formula, symmetry, method, result
Zn(VO)2(PO4)2, "Fdd2, #43", r2SCAN+U, atomic volume 11 Å³/atom
Gd3AgO6, "P-1, #2", r²SCAN, conduction-band effective mass at 10° to the b direction 0.92 mₑ; electron mass 8° off the [10−1] direction 2.4 mₑ; electron effective mass at 31° from the normal to the bc plane 4.8 mₑ
Zr5Ga2Si, I4/mcm, r²SCAN, atomic volume 20 Å³/atom
RaFe2Cl8, P-1, r2SCAN+U+rVV10, enthalpy of formation -1.5 eV/atom